scheelite-type ScVO4 (I41/a), Zn substituting for Sc, 1 in 10 by r²SCAN -> lattice constant a 4.846 Å, c 10.64 Å, avg. dopant–NN distance (8 neighbors) 2.255 Å, relative variation of the volume per atom -0.028 %
MgCdSTe (R3m), Al substituting for Cd (next to 1 S and 3 Te), 1 in 8 by r²SCAN -> lattice constant a 4.339 Å, c 42.55 Å, avg. dopant–NN distance (4 neighbors) 2.542 Å, relative variation of the volume per atom -0.273 %
Y2Pd3ZnSi4 (P-4m2), Au substituting for Pd (4-fold site), 1 in 12 by r²SCAN -> lattice constant a 4.090 Å, c 10.25 Å, avg. dopant–NN distance (4 neighbors) 2.554 Å, relative variation of the volume per atom 0.555 %
Y₂Ni₃Cu (P6₃/mmc, No. 194) by r²SCAN -> lattice constant a 5.136 Å, c 8.132 Å, ρ_calc 7.463 g/cc, ⟨dNN⟩ 2.651 Å, closest atom–atom distance 2.509 Å
Ca₂GeP₂ (Cmc2₁, No. 36) by r²SCAN -> lattice constant a 3.816 Å, unit-cell edge length b 19.00 Å, c 6.205 Å
Pb₂SSe (P4mm, No. 99), N replacing S, 1 of 8 replaced by GGA-PBEsol -> lattice constant a 4.230 Å, c 5.979 Å, avg. dopant–NN distance (6 neighbors) 2.788 Å, relative variation of the volume per atom -1.775 %
BaCdS2O8 (P-1) by r²SCAN -> lattice constant a 5.004 Å, unit-cell edge length b 5.004 Å, c 8.020 Å, ρ_calc 4.522 g/cc, ⟨dNN⟩ 1.667 Å, mean bond length at the S site for 4-fold coordination 1.479 Å
epsilon-Ti₂N by r²SCAN -> lattice constant a 4.943 Å, c 3.028 Å; vs lab value: a = 4.945, c = 3.034 Å (rutile)
Ti₂PtNiGe₂ (P4̄m2, No. 115), As replacing Ge, 1 of 8 replaced by r²SCAN -> lattice constant a 4.067 Å, c 5.875 Å, avg. dopant–NN distance (10 neighbors) 2.751 Å, relative variation of the volume per atom 0.041 %
RbLiO (Pnma, No. 62), Se replacing O, 1 of 8 replaced by HSE -> lattice constant a 6.754 Å, unit-cell edge length b 3.585 Å, c 9.340 Å, avg. dopant–NN distance (3 neighbors) 2.449 Å, relative variation of the volume per atom 10.56 %
FeNi₄Al (C2/m, No. 12) by GGA-PBEsol -> lattice constant a 8.291 Å, unit-cell edge length b 2.555 Å, c 6.759 Å, ρ_calc 8.062 g/cc, ⟨dNN⟩ 2.451 Å, interaxial angle β in the conventional cell 114.0 deg
InGaSe₂ (Pmma, No. 51), Tl replacing In, 1 of 8 replaced by r2SCAN+D3(BJ) -> lattice constant a 16.69 Å, unit-cell edge length b 3.892 Å, c 6.781 Å, avg. dopant–NN distance (4 neighbors) 2.726 Å, relative variation of the volume per atom 0.384 %
RbSbS₂ (P1̄, No. 2), Pb replacing Sb (site 2 of 2), 12.5% Pb-doped by r²SCAN -> lattice constant a 6.599 Å, unit-cell edge length b 6.600 Å, c 12.16 Å, avg. dopant–NN distance (4 neighbors) 2.820 Å, relative variation of the volume per atom 0.747 %
NbPt6Ga (P4/mmm) by r²SCAN -> lattice constant a 3.951 Å, c 7.862 Å
ZrMoSi (Pnma, No. 62), W replacing Mo, 12.5% W-doped by r²SCAN -> lattice constant a 6.977 Å, unit-cell edge length b 3.530 Å, c 8.218 Å, avg. dopant–NN distance (6 neighbors) 2.636 Å, relative variation of the volume per atom -0.012 %
B3 MgSe by r²SCAN -> lattice constant a 5.947 Å